DFT results

crystal, space group, case, theory, relative energy vs. P21 ordering [meV/atom]
GeSiN2O, "Cc, #9", "Cc ordering, 43% unlike pairs", SevenNet-0+D3(BJ) (machine-learned potential), 5.109
ordered Si0.5Ge0.5O2, "P1, #1", "P1 ordering, 62% unlike pairs", SevenNet-l3i5+D3(BJ) (machine-learned potential), -12.41